Calculated properties

Compound, Case, Theory, Shortest adsorbate–surface N–Zr distance [Å], Shortest adsorbate–surface N–O distance [Å], Largest N-H bond length change upon adsorption [Å]
NH adsorbed on bare monoclinic ZrO2(-111), "coverage 0.75 per nm², intact", r2SCAN+rVV10, 2.28, 1.48, -0.022